First-principles data

Calculations on the Al-H pair (Al_Hf–H_i) in o-hafnia [Pca21] with HSE yield a total magnetic moment in charge state +1 of 1 Bohr magnetons, a total magnetic moment in charge state 0 of 0 Bohr magnetons and a total magnetic moment in charge state -2 of 0 Bohr magnetons.